| Crystal | Theory | Remark | Result |
|---|---|---|---|
| the gas-phase ligand exchange Pt(CH2CHCH2)2 + BH3 → PtH(CH2CHCH2) + BH2CH2CHCH2 | CCSD(T)//ωB97X-D3(BJ) | not checked against measurements; its basis overbinds saddles with such heavy atoms, so the barrier is probably too low | enthalpy of the singlet transition state for step 1 of 2 relative to the separated reactants at 298 K 10.4 kJ/mol |
| gas-phase reaction Nb((CH3)3CN)(N(CH3)2)3 + BCl3 ⟶ Nb(BCl2NC(CH3)3)(N(CH3)2)3Cl, an addition | PBE0-D3(BJ)//ωB97X-D3(BJ) | not checked against measurements | enthalpy of the singlet transition state for step 2 of 2 relative to the separated reactants at 298 K -97.4 kJ/mol |
| gas-phase ligand exchange Co(EtCp)2 + AlH3 → CoH(EtCp) + AlH2(EtCp) | PW6B95-D3(BJ)//ωB97X-D3(BJ) | not checked against measurements | enthalpy of TS 1 of 2 at 298 K relative to the separated reactants, quartet surface -12.7 kJ/mol |
| the gas-phase ligand exchange Ru(CH3)Cp(CO)2 + AlCl3 → Ru(CH3)Cl(CO)2 + AlCpCl2 | ωB97M-V//ωB97X-D3(BJ) | not checked against measurements; a lower saddle may exist | enthalpy of the singlet transition state for step 1 of 2 relative to the separated reactants at 298 K 51.9 kJ/mol |